DFT-r2SCAN predicts that TiV₂Cu (104) [P4/nmm, no. 129] has a work function of 4.48 eV. r²SCAN+rVV10 predicts that SrLaAgTe₃ [Pnma, no. 62] has a density of 6.06 g/cm³, an energy above competing phases of 14 meV/atom and a cohesive energy of 4.30 eV/atom. DFT-r2SCAN gives Zr₂BeAl₃ [P6₃/mmc, no. 194] an energy of formation of -0.49 eV/atom. DFT-r2SCAN predicts that Nd₃WCr₂B₁₂ (223) [Cmmm, no. 65] has a work function of 3.73 eV. DFT-HSE06 gives LaLuSc₂Te₆ [Cmc2₁, no. 36] a net moment of 0.00 μB/atom. DFT-r2SCAN gives Ag₃HgNbO₄ [P1, no. 1] a density of 7.75 g/cm³ and a cohesive energy of 4.21 eV/atom. DFT-r2SCAN gives LuS [P6̄m2, no. 187] a density of 8.48 g/cm³, an energy above competing phases of 72 meV/atom, a cohesive energy of 5.61 eV/atom and a states at Fermi level of 0.25 per eV per atom. DFT-r2SCAN predicts that Ta7MnFe8Sb7Te [F-43m] has a volume of 17.2 Å³/atom. DFT-r2SCAN predicts that CaPd₃Se₄ [Pm3̄n, no. 223] has an energy of formation of -0.81 eV/atom. DFT-r2SCAN predicts that Zn₂SnGeP₄ [I4̄, no. 82] has a density of 4.36 g/cm³, an energy above competing phases of 7 meV/atom and a cohesive energy of 3.23 eV/atom. anisotropic Eliashberg theory in r²SCAN gives ZrNb7 [Im-3m] a superconducting temperature by anisotropic Eliashberg theory in r2SCAN of 19.2 K. DFT-r2SCAN gives the (10-11) surface of LuTa7O19 [P-6c2] a surface energy of 1.41 J/m2. r²SCAN+rVV10 predicts that cubic AlP (temperature: 300) has a lattice thermal conductivity along c at 300 K by the Boltzmann equation in r2SCAN of 105.66 W/(m K). When AlP (F-43m) is measured, the thermal conductivity is 92 W/(m K) (cubic). phonons at Γ and the response to a field (r²SCAN+rVV10) gives Bi₂Ta₃Te₅ [I4̄3m, no. 217] (temperature: 600, bands: hse06, carriers: holes, doping: 19) a static permittivity, as AMSET was given it of 24.8 and a polar phonon's effective energy of 16 meV. r²SCAN+U predicts that NbV₃O₆ [R3, no. 146] has an energy of formation of -2.60 eV/atom. DD-r²SCANH with spin-orbit coupling gives Rb₂MgGeTe₄ [C2, no. 5] an excess of the least direct gap over the band gap by DD-r2SCANH of 0.28 eV.